compound & space group & functional & remark & result \\
\hline
Cs2RhCl6 & Fm-3m, #225 & r2SCAN+rVV10 & - & electrons per atom (filled shells, Cs 5p) 6.0; band centre from the valence band top (filled shells, Cs 5p) -6.24 eV; electrons per atom (filled shells, Rh 4d) 7.8; band centre from the valence band top (filled shells, Rh 4d) -2.71 eV; electrons per atom (filled shells, Cl 3p) 5.5; band centre from the valence band top (filled shells, Cl 3p) -1.97 eV \\
cubic ScNi$_{4}$Pt & F$\bar{4}$3m, cubic & r²SCAN & - & wavelength (dip in reflectance) 390 nm; reflectance (dip in reflectance) 45 % \\
orthorhombic Y$_{6}$NiRh & Pmc2$_{1}$, orthorhombic & r²SCAN & - & magnetisation 0.057 T; spin polarisation at Fermi level 18 % \\
orthorhombic YIr$_{2}$Ga$_{5}$ & Immm, orthorhombic & r²SCAN & metallic, and in good metals electrons carry most of the heat & bulk over shear modulus 3.81; longitudinal sound speed 3.95 km/s; transverse sound speed 1.74 km/s; mean sound speed 1.97 km/s; Debye temperature 226 K; minimum lattice thermal conductivity 0.61 W/(m K) \\
SrYAgSe3 & Pnma & r²SCAN & - & r2SCAN gap without the coupling 1.75 eV \\
Mg4Pd2Sn3 & C2/m & r²SCAN & - & mean Bader basin volume (Mg) 7.0 Å³; mean Bader basin volume (Pd) 28.4 Å³; mean Bader basin volume (Sn) 33.3 Å³ \\
triclinic C$_{12}$H$_{12}$CuN$_{2}$O$_{7}$S & P$\bar{1}$, triclinic & r2SCAN+rVV10 & - & energy above hull 204 meV/atom; cohesive energy 4.95 eV/atom; density 1.97 g/cm³ \\
tetragonal Sc$_{8}$Al & I4/mmm, tetragonal & r²SCAN & - & plasma frequency 1.52 eV; rms Fermi velocity 1.44 ×10⁵ m/s; resistivity times mean free path 32.7 ×10⁻¹⁶ Ω m²; lowest plasma frequency 1.52 eV; highest plasma frequency 1.53 eV; resistivity times mean free path along best axis 31.7 ×10⁻¹⁶ Ω m² \\
La4Zn3In & R-3m & r²SCAN & - & states at the Fermi level per eV per atom of its element (La 5d) 1.68; states at the Fermi level per eV per atom of its element (La 4f) 0.16; states at the Fermi level per eV per atom of its element (Zn 3d) 0.020; states at the Fermi level per eV per atom of its element (In 5s) 0.043; states at the Fermi level per eV per atom of its element (In 5p) 0.66 \\
orthorhombic La$_{2}$InAl$_{5}$ & Amm2, orthorhombic & r²SCAN & - & nearest neighbours (Al–Al) 2.75 Å; nearest neighbours (In–Al) 2.89 Å; nearest neighbours (La–In) 3.24 Å; nearest neighbours (La–Al) 3.26 Å \\
monoclinic Sr$_{4}$Ge$_{5}$Si$_{2}$ & P2/m, monoclinic & r²SCAN & - & nearest neighbours (Si–Si) 2.34 Å; nearest neighbours (Ge–Si) 2.44 Å; nearest neighbours (Ge–Ge) 2.58 Å; nearest neighbours (Sr–Ge) 3.23 Å \\
ScNi2B & P6222 & r²SCAN & - & volume 12.0 Å³ per atom \\
cubic Sc$_{3}$AuC & Pm$\bar{3}$m, cubic & r²SCAN & - & electrons per atom (filled shells, Sc 3d) 1.8; band centre from the Fermi level (filled shells, Sc 3d) -1.97 eV; electrons per atom (filled shells, Au 5d) 9.6; band centre from the Fermi level (filled shells, Au 5d) -4.50 eV; electrons per atom (filled shells, C 2p) 3.6; band centre from the Fermi level (filled shells, C 2p) -2.40 eV \\
monoclinic Li$_{2}$USnSe$_{4}$ & P2/m, monoclinic & r²SCAN & - & effective density of valence states at 300 K 5.4e+19 per cm³; distance to the next valence band of its spin 0.04 eV; distance to the valence top of the other spin 0.01 eV \\
hexagonal YRh$_{2}$Cu$_{3}$ & P6/mmm, hexagonal & r²SCAN & - & net magnetic moment 0.13 μB per atom \\
orthorhombic HfTi$_{2}$Rh$_{5}$ & Pbam, orthorhombic & r²SCAN & - & colour CIELAB (L*) 80; colour CIELAB (a*) 2; colour CIELAB (b*) -2; colour CIELAB (C*) 2 \\
Sc2Rh2In & Immm & r²SCAN & metallic, and in good metals electrons carry most of the heat & bulk over shear modulus 3.70; longitudinal sound speed 4.80 km/s; transverse sound speed 2.14 km/s; mean sound speed 2.42 km/s; Debye temperature 271 K; minimum lattice thermal conductivity 0.72 W/(m K) \\
Ba8Sb5H & I-4 & r2SCAN+rVV10 & - & volume 40.0 Å³ per atom \\
rhombohedral CaAu$_{4}$Ga$_{2}$Al & R$\bar{3}$m, rhombohedral & r²SCAN & - & colour CIELAB (L*) 86; colour CIELAB (a*) -2; colour CIELAB (b*) 1; colour CIELAB (C*) 2 \\
MnPd2 & Pnma & r²SCAN & - & formation energy -0.45 eV per atom \\
tetragonal NbNiCuZn & P4mm, tetragonal & r²SCAN & - & electrons per atom (filled shells, Zn 3d) 10; band centre from the Fermi level (filled shells, Zn 3d) -7.61 eV \\
Hf4RhIr3 & I4/mmm & r²SCAN & - & states at Fermi level with spin-orbit coupling 0.65 per eV per atom; cohesive energy with spin-orbit coupling 7.02 eV/atom \\
trigonal V$_{3}$TeCl$_{7}$ & P3m1, trigonal & HSE06 & - & calculated band gap 2.22 eV \\
Rb2YUTe4 & P2/m & r2SCAN+rVV10 & - & mean electron effective mass 0.50 electron masses \\